{"compound": "trigonal ordered ZnS0.25Te0.75", "space_group": "#156", "method": "PBEsol", "second-order elastic constant C33 [GPa]": 109.1, "second-order elastic constant C44 [GPa]": 20.22, "Hill-averaged Poisson ratio": 0.308, "isotropic aggregate VP [km s⁻¹]": 4.005, "vt (polycrystal) [km s⁻¹]": 2.108, "elastic-constant Debye temperature TD [K]": 237.8}
{"compound": "trigonal Zr2HfSe6", "space_group": "#163", "method": "rev-vdW-DF2", "remark": "doubtful: the gap is so narrow that the bands may be inverted", "reciprocal of the direction-averaged inverse hole effective mass [m0]": 0.280}
{"compound": "monoclinic Cu5V4O12", "space_group": "#15", "method": "LDA", "net magnetic moment μ [Bohr magnetons per atom]": 0.05}
{"compound": "monoclinic NbInS3", "space_group": "#11", "system": "ε_biax = -1% in the (100) plane", "method": "HSE06+D3(BJ)", "near-Fermi-level density of states (DOS, window half-width ≈ 0.2 eV) [states/eV per atom]": 0.143}
{"compound": "rhombohedral In4Te2SeS", "space_group": "#160", "method": "PET-OMAD-S+D3(BJ) (machine-learned potential)", "bulk elastic modulus [GPa]": 33}
{"compound": "monoclinic Ni8PtPdCo2", "space_group": "#12", "method": "optPBE-vdW", "remark": "doubtful: it includes the strain energy of another functional's geometry", "formation enthalpy [eV per atom]": 0.02}
{"compound": "tetragonal ordered In0.8Ga0.2N", "space_group": "#87", "system": "+1.6% [100] uniaxial strain, lateral dimensions fixed", "method": "MACE-MPA-0 (machine-learned potential)", "strain energy per atom [meV atom⁻¹]": 2.630, "axial stress under uniaxial loading (tensile positive) [GPa]": 4.139}
{"compound": "trigonal CaCsSbCl6", "space_group": "#149", "system": "ε_biax = +0.5% in the (0001) plane", "method": "HSE06", "calculated band gap [eV]": 4.44}